Computed values

We ran r²SCAN on Mo4Rh8Co3Ni (Cm) and found that its mean bond length at the Co site for 12-fold coordination is 2.657 Å and its mean bond length at the Ni site for 12-fold coordination is 2.658 Å.
When monoclinic Ni₅Co₆ (C2/m) is calculated with PBEsol, the mean bond length at the Co site for 12-fold coordination is 2.446 Å.
When monoclinic Rh₃Co₅ (P2/m) is calculated with r²SCAN, the mean bond length at the Co site for 12-fold coordination is 2.589 Å.
When monoclinic Mn₃Fe₆CoNi₅ (Cm) is calculated with PBEsol (remark: doubtful), the mean bond length at the Co site for 12-fold coordination is 2.449 Å and the mean bond length at the Ni site for 12-fold coordination is 2.452 Å.
When orthorhombic Ru₃Co₄Rh (Pmm2) is calculated with r²SCAN, the mean bond length at the Co site for 12-fold coordination is 2.583 Å.
We ran r²SCAN on monoclinic Mn₂CoIrNi₅ (Cm) and found that its mean bond length at the Co site for 12-fold coordination is 2.555 Å and its mean bond length at the Ir site for 12-fold coordination is 2.593 Å.
When monoclinic CoRuAg₃Cu₃ (P2/m) is calculated with PBEsol, the mean bond length at the Co site for 12-fold coordination is 2.669 Å and the mean bond length at the Ru site for 12-fold coordination is 2.674 Å.
We ran PBEsol on triclinic Co₅RhNi₅ (P1) and found that its mean bond length at the Co site for 12-fold coordination is 2.475 Å.
We ran r²SCAN on orthorhombic CrCo₇Rh (Imm2) (remark: doubtful) and found that its mean bond length at the Co site for 12-fold coordination is 2.528 Å.
We ran PBEsol on monoclinic CoRhNi₆Cu₆ (Pm) and found that its mean bond length at the Co site for 12-fold coordination is 2.520 Å and its mean bond length at the Rh site for 12-fold coordination is 2.529 Å.
We ran r²SCAN on orthorhombic Nb₃Co₂RuSi₃ (Amm2) and found that its mean bond length at the Co site for 12-fold coordination is 2.673 Å.
When orthorhombic CoNi₅Cu₁₀ (Cmmm) is calculated with r²SCAN, the mean bond length at the Co site for 12-fold coordination is 2.512 Å.